Simulation summary

orthorhombic AlCaB3O7 (#67), neutral V_O (site 2 of 3), supercell of 48 atoms by HSE06 => average outward breathing displacement of the defect's nearest neighbours -0.126 Å, maximum atomic displacement in the host lattice 0.139 Å
orthorhombic PbSnS2 (#47), neutral V_S (next to 6 Sn), supercell of 24 atoms by r2SCAN => average outward breathing displacement of the defect's nearest neighbours -0.064 Å, maximum atomic displacement in the host lattice 0.133 Å